Calculated properties

monoclinic zirconium oxide, niobium substituting for zirconium paired with a missing oxygen atom, charge 0, spin 1/2, on the O site with 4 Zr at a mean 2.21 Å, about C1 symmetry, nucleus: Zr with 6 O at 2.03 to 2.31 Å, 3.35 Å from the atom with the most spin
functional: DD-PBE0 on HSE06 geometries
remark: not checked against measurements
quadrupole coupling eQVzz/h of ⁹¹Zr: -28.8 MHz